Crystal, System, Theory, O effective coordination number, Mean bond length around O [Å]
polar Pca2₁ phase of Hf0.5Zr0.5O2 with 6.25 cat.% Si, "(111) film at -1% biaxial strain, one quasi-random Hf15Zr15Si2O64 cell", r2SCAN+rVV10, 3.1, 2.081